Calculated properties

YAgTe2 [#113], (101) surface, outermost layer Te, subsurface AgTe, from the bulk band edges by HSE06 → electron affinity 3.99 eV
MgBeSi2P4 [#82], (100) surface, outermost layer 2 P, subsurface MgBeSi2, from the bulk band edges by r²SCAN → electron affinity 4.00 eV
Ca4GeSi [#166], (01-15) surface, outermost layer Ca, subsurface Ge, from the bulk band edges by r²SCAN → electron affinity 2.73 eV
BaSeO4 [Pnma], (210) surface, ending in O over O and 2 O, from the bulk band edges by HSE06 → electron affinity 2.83 eV
Ba3Sn2P4 [P21/c], (100) surface, ending in Ba (out of BaSn) over half a plane of P, half a plane of P, Sn, 2 Ba, Sn (out of BaSn) and P, from the bulk band edges by r2SCAN+rVV10 (remark: The ionisation energy lies outside the usual range, so it may be wrong) → electron affinity 0.59 eV
Ca3Ga4O9 [#35], (110) surface, outermost layer a half layer of O, subsurface Ga, from the bulk band edges by r²SCAN → electron affinity 3.44 eV
KPb2Br5 [#140], (112) surface, outermost layer a half layer of Br, subsurface a half layer of K2Pb2, Br, a half layer of Br and Pb, from the bulk band edges by r2SCAN+rVV10 → electron affinity 3.01 eV
AgSnO(AsO4) [#15], (100) surface, outermost layer O, subsurface O and AgSnOAs, from the bulk band edges by r²SCAN → electron affinity 5.27 eV
Cd5ZnO6 [C2/m], (11-1) surface, ending in O over 2 Cd, from the bulk band edges by HSE06 → electron affinity 4.85 eV
SbOF3 [#2], (001) surface, outermost layer F, subsurface F, from the bulk band edges by HSE06 → electron affinity 6.33 eV
Ba2BiTaO6 [C2/m], (111) surface, ending in O over O and O, from the bulk band edges by HSE06 → electron affinity 1.80 eV
cubic Ba2YTaO6, (100) surface, outermost layer YTaO4, subsurface O, from the bulk band edges by HSE06 → electron affinity 1.13 eV
K6Pb2O5 [#2], (203) surface, outermost layer Pb (out of PbO), subsurface a half layer of K12Pb2O8, O (out of PbO) and PbO, from the bulk band edges by r²SCAN → electron affinity 0.86 eV
TeF4 [#19], (102) surface, outermost layer F, subsurface a half layer of F, TeF3 (out of Te2F3), F, F, Te2F2 (out of Te2F3), F, a half layer of F and F, from the bulk band edges by HSE06 → electron affinity 3.31 eV
BiCuPdS3 [P212121], (100) surface, ending in Bi over half a plane of S, Bi, Cu, 2 Pd, Cu and 6 S, from the bulk band edges by r²SCAN → electron affinity 3.35 eV
CaCrF6 [#148], (01-12) surface, outermost layer F, subsurface 2 F, from the bulk band edges by HSE06 → electron affinity 6.86 eV
Gd2Mo2O7 [I41/a], (100) surface, ending in half a plane of O over half a plane of GdMo, half a plane of O and GdMoO3, from the bulk band edges by r2SCAN+U → electron affinity 3.29 eV
TmBi2O4Cl [#123], (102) surface, outermost layer O, subsurface O and Bi, from the bulk band edges by r²SCAN (remark: 4f levels left out) → electron affinity 4.08 eV
La3BiO3 [#12], (100) surface, outermost layer O, subsurface La2Bi, from the bulk band edges by r²SCAN → electron affinity 1.68 eV
Sr3CaCu4O8 [#47], (111) surface, outermost layer SrO, subsurface CuO, SrO, CuO and CaO, from the bulk band edges by r²SCAN → electron affinity 3.89 eV
Y3VO7 [#20], (001) surface, outermost layer O, subsurface O and YV, from the bulk band edges by HSE06 → electron affinity 4.22 eV
ZnIn2SnP4 [#121], (001) surface, outermost layer a half layer of ZnSn, subsurface 2 P, from the bulk band edges by r²SCAN → electron affinity 4.02 eV
Sr3CuIrO6 [#15], (110) surface, outermost layer SrO, subsurface O, from the bulk band edges by r²SCAN → electron affinity 3.00 eV
CoInTiS3 [#11], (10-2) surface, outermost layer S (out of TiS), subsurface Ti (out of TiS) and InS, from the bulk band edges by HSE06 → electron affinity 4.39 eV